DFT results

[B2GP-PLYP-D3(BJ)//ωB97X-D3(BJ)] gas-phase dissociative ionization e⁻ + Sn(allyl)Cl3 → SnCl3⁺ + allyl + 2 e⁻ (remark: not checked against measurements): thermodynamic threshold energy at 0 K = 10.96 eV
[r²SCAN+rVV10] Hf(OiPr)4 adsorbed on amorphous HfO2 with 6.7 OH per nm², coverage 0.42 per nm², intact (remark: not checked against measurements; one small patch, and a learned potential made the glass; counts from the monomer, though the vapour can be largely dimers): adsorption energy E_ads (negative = exothermic) = -3.41 eV
[transition-state theory on optB88-vdW//r²SCAN+rVV10] amorphous Si3N4 surface with 4.3 NH2 nm⁻² and 4.3 NH nm⁻², reaction [CHO2]* + Mo(CO)6 → [CHO2]Mo(CO)5* + CO at a full inhibitor layer of HCOOH (bound by HCOOH + NH2* → CHO2* + NH3; 4.3 per nm²), 1.16 nm² cell, gas at 10 Pa (remark: not checked against measurements; its edge-sharing tetrahedra may be unusually reactive; one patch of a glass that a learned potential made; the separated products may be too high; the slab has a lower form; with estimated vibrations): log10 of the rate coefficient for desorption of the gaseous product in s⁻¹ at 250 °C = 12.4
[RPBE] Co adatom on Si-terminated fluorite CoSi2(111), ideal cut, lowest-energy termination (remark: the same calculation in r2SCAN missed its lab check on pure metals' adatoms; a lower form of the defect may exist; this ideal face wouldn't be stable in equilibrium): diffusion barrier E_m = 1.41 eV, sum of formation and migration energies for diffusion, stoichiometric composition at 300 °C = 2.16 eV
[r²SCAN+rVV10//rev-vdW-DF2] the reaction SiI3N(C(CH3)(NCH3))(CH3)* → Me-amd* + SiI3* on Si-terminated NiSi2(111), Me-amd: N,N'-dimethylacetamidinate (remark: the same calculation in rev-vdW-DF2 missed its lab check; only an estimate, as no saddle converged): E_a,app (from the gas-phase reactant) = -0.56 eV
[transition-state theory on optB88-vdW//r²SCAN+rVV10] pristine (100) surface of TiN, reaction [C2H3O2]* + Mo(NtBu)2(NMe2)2 → NMe2* + [C2H3O2]Mo(NtBu)2(NMe2)* (Mo(NtBu)2(NMe2)2 = bis(tert-butylimido)bis(dimethylamido)molybdenum) at a full inhibitor layer of acetic acid (bound by AcOH → C2H3O2* + ½ H2; 5.6 per nm²), 1.78 nm² cell, gas at 10 Pa (remark: not checked against measurements; from a constrained structure, not a true saddle; with estimated vibrations): decadic logarithm of the reaction probability per incident molecule at 250 °C = -42.0
[B2GP-PLYP-D3(BJ)//ωB97X-D3(BJ)] gaseous Mn(EtCp), name: (ethylcyclopentadienyl)manganese (remark: this method's mean absolute error is over its lab check's limit): IP_ad = 6.58 eV
[harmonic transition-state theory on optB88-vdW//rev-vdW-DF2] the reaction Ir(CH2CHCH2)(CO)3* + H* → Ir(CO)3* + CH3CHCH2* on Ir(211) (remark: the same calculation in rev-vdW-DF2 missed its lab check on barriers; a lower minimum lies just before the saddle; only an estimate, as no saddle converged): log10 of the forward rate constant in s⁻¹ at 200 °C, per site at unit coverages = 8.5, log10 of the forward rate constant in s⁻¹ at 300 °C, per site at unit coverages = 9.6, log10 of the forward rate constant in s⁻¹ at 400 °C, per site at unit coverages = 10.3
[rev-vdW-DF2//r²SCAN+rVV10] amorphous SiO2 with 4.1 OH per nm², reaction PH2(tBu) → C4H10P* + H* (by P-H scission, with the H going to the surface's O, opening one of the surface's Si-O bonds; PH2(tBu) = (tert-butyl)phosphine), 1.45 nm² cell (remark: not checked against measurements; one patch of a glass that a learned potential made; the slab has a lower form): reaction energy from the separated reactants to the adsorbed products = 0.49 eV
[ωB97X-D3(BJ)] gaseous TiCl3(NCO)⁺, doublet, cation of: trichloro(isocyanato)titanium: minimum Ti–Cl distance between central atom and ligand = 2.113 Å, longest Ti(center)–Cl(ligand) distance = 2.119 Å, r(Ti-N) = 2.065 Å, smallest ∠(Cl–Ti–Cl) = 113 deg, widest angle at titanium between two Ti–Cl bonds = 114 deg, θ_min(Cl–Ti–N) = 98 deg
[LAK on r²SCAN geometries] amorphous Ga-Zn-O with Ga:Zn = 1:2, O atom (bonded to 1 Ga and 2 Zn at 1.81 to 1.92 Å), defect-free, quenched sample 2 (remark: such values missed their lab check; a learned potential made the glass): C_Q(¹⁷O) = 4.80 MHz
[rev-vdW-DF2] sublimation Cu2(C10H19N2)2(s) → Cu2(C10H19N2)2(g) (C10H19N2 has SMILES CC(C)(C)N=C1CCC(C)(C)[N-]1), molecular crystal, space group P21/c, 2 formula units per primitive cell (remark: this method missed its lab check on differences between like compounds; this functional's sublimation energies depend on the pseudopotentials): electronic energy change on sublimation (no vibrational terms) = 155.4 kJ/mol, heat of sublimation at 298 K = 152.4 kJ/mol, energy cost of breaking up the lattice into free molecules without geometry relaxation = 157.5 kJ/mol, negative of the intramolecular strain energy in the crystal = -2.2 kJ/mol
[DFT-r2SCAN] Ti solute atom at the [001] symmetric tilt Σ5 (310) grain boundary in face-centred cubic Cu, one solute atom per 0.81 nm² (remark: only its sign was checked against measurements): Rice-Wang strengthening energy per solute atom (positive = strengthening, negative = embrittling), solute left at its as-cleaved site = 1.10 eV, Δ(2γ_int), solute left at its as-cleaved site = 0.22 J m-2
[r²SCAN+rVV10 on rescaled rev-vdW-DF2 geometries] C_Mo defect 4.1 Å beneath the Si-terminated (110) surface of Mo3Si, C relaxes off the site (remark: the same calculation in rev-vdW-DF2 missed its lab check on pure metals): substitutional defect formation energy (μ_C from gaseous CH4 minus 2 H2, μ_Mo from bulk solid Mo) = 4.53 eV
[DD-RSH-CAM] polar orthorhombic zirconia, point defect Cr_Zr (remark: less sure for a partly filled d or f shell; a charge may not be stable; this method missed its lab check): trap level E_t − E_v (0/+) = 1.61 eV, trap depth E_c − E_t (0/+) = 4.86 eV, trap level E_t − E_v (-/0) = 1.63 eV, trap depth E_c − E_t (-/0) = 4.84 eV
[ωB97M-V//ωB97X-D3(BJ)] gas-phase ion-pair formation e⁻ + InMe2(GeH3) → InMe2⁺ + GeH3⁻ + e⁻ (remark: not checked against measurements): thermodynamic threshold energy at 0 K = 6.79 eV